Task: estimate the DFT-HSE06 result for a vacancy of B in h-BN [P63/mmc] (at the measured lattice, charge 0, spin 1/2, about C2v symmetry, nucleus: B with 3 N at 1.40 to 1.45 Å, 1.4 Å from the atom with the most spin, mean of 2 alike) (remark: may be spin-contaminated; in a test radical the isotropic part was over 25% off the all-electron value).
Answer: A(¹¹B) principal value (smallest in magnitude) 4.78 MHz, ¹¹B principal hyperfine component A2 (intermediate in magnitude) -15.5 MHz, boron-11 HFC principal value (largest in magnitude) -18.0 MHz and core contribution to A_iso(¹¹B) 0.83 MHz